elementary step Si2H6(ads) + F(ads) → SiH3SiH2(ads) + HF(ads) on C54-TiSi2(111) (Si termination) precovered with 15.4 F nm⁻², 1.36 nm² cell by r2SCAN+rVV10//rev-vdW-DF2 (remark: the same calculation in rev-vdW-DF2 missed its lab check on clean surfaces' barriers; the surface itself rearranges; the layer rearranges into a lower form than its reference; it may split as it lands; an adsorbed state may be short-lived; the layer has a lower arrangement that the search missed; may include a further rebuilding of the surface) → barrier height from the separately adsorbed reactants 2.35 eV
*CHCCCHO + *O → *CHCCCO + *OH on Ir(100) by RPBE//rev-vdW-DF2 → barrier height from the separately adsorbed reactants 0.83 eV
reaction between adsorbed Al(N(CH3)2)3 and adsorbed NiCl2 yielding Al(N(CH3)2)3Cl and NiCl adsorbates on aluminum-terminated NiAl(100) by optB88-vdW//rev-vdW-DF2 (remark: the same calculation in rev-vdW-DF2 missed its lab check; close to its periodic image, so may depend on the cell's size) → barrier height from the separately adsorbed reactants 0.94 eV
reaction Hf(N(CH3)2)2Cp(NH)* + H* → Hf(N(CH3)2)Cp(NH)* + HN(CH3)2* on Hf/N-terminated HfN(100) by optB88-vdW//rev-vdW-DF2 (remark: the same calculation in rev-vdW-DF2 missed its lab check; the barrier may be far too high, as the path may not begin at the reactant's lowest pose) → barrier height from the separately adsorbed reactants 2.05 eV
step Ru(CO)5* + O* → Ru(CO)4* + CO2* on Ru(0001) with a preadsorbed O coverage of 5.0 nm⁻², 1.59 nm² cell by r2SCAN+rVV10//rev-vdW-DF2 (remark: the same calculation in rev-vdW-DF2 missed its lab check on clean surfaces' barriers; a ligand is bound by another atom than usual; an adsorbed state may be short-lived; the barrier may be far too high, as the path may not begin at the reactant's lowest pose) → barrier height from the separately adsorbed reactants 2.68 eV
the reaction Rh(EtCp)(cod)* + O* → Rh(EtCp)* + cyclo[CH(O)CH2CH2CHCHCH2CH2CH]* on Rh(100), cod: 1,5-cyclooctadiene by r2SCAN+rVV10//rev-vdW-DF2 (remark: the same calculation in rev-vdW-DF2 missed its lab check; an adsorbed state has a lower form, perhaps behind a barrier; only an estimate, as no saddle converged) → barrier height from the separately adsorbed reactants 3.48 eV
Al(CH3)2* + NiCl2* → Al(CH3)2Cl* + NiCl* on Ni2Al3(10-11) (Al termination) by rev-vdW-DF2 (remark: this method missed its lab check; the saddle is only one stage's, and another may be higher; DFT didn't follow the whole path) → barrier height from the separately adsorbed reactants 0.11 eV
surface step ZrI4* + AlH3* → AlH3I* + ZrI3* at the Al-terminated (110) facet of D0_23-type ZrAl3 by rev-vdW-DF2 (remark: this method missed its lab check) → barrier height from the separately adsorbed reactants 0.79 eV
surface reaction of adsorbed Si2H6 with adsorbed Cl, giving adsorbed SiH3SiH2 and HCl, on Si-terminated tetragonal MoSi2(112) carrying 8.1 pre-adsorbed Cl per nm², 1.24 nm² cell by rev-vdW-DF2 (remark: this method missed its lab check on clean surfaces' barriers; the surface itself rearranges; the layer has a lower arrangement that the search missed; the barrier may be too high, as the path starts above the reactants' lowest state; the layer rearranges into a higher form than its reference, and a lower one may exist; may include a further rebuilding of the surface) → barrier height from the separately adsorbed reactants 1.89 eV
Co(tmeda)Cl2* + SiCl3* → Co(tmeda)Cl* + SiCl4* on CoSi2(110) (Co/Si-terminated), tmeda: tetramethylethylenediamine by rev-vdW-DF2 (remark: this method missed its lab check; a lower minimum lies just before the saddle; only an estimate, as no saddle converged; further bonds break past the saddle; the top lies below the separated reactants or products) → barrier height from the separately adsorbed reactants 0.25 eV
MoI4* + SiH3* → MoI3* + SiH3I* on Mo5Si3(110) (Si termination) by RPBE//rev-vdW-DF2 (remark: only an estimate, as no saddle converged) → barrier height from the separately adsorbed reactants 1.32 eV
reaction RuCl2(CO)3* + AlCl3* → RuCl(CO)3* + AlCl4* on the Al/Ru-terminated RuAl(110) surface by r2SCAN+rVV10//rev-vdW-DF2 (remark: the same calculation in rev-vdW-DF2 missed its lab check; a much lower path may exist; the slab's lower magnetic state isn't used) → barrier height from the separately adsorbed reactants 2.01 eV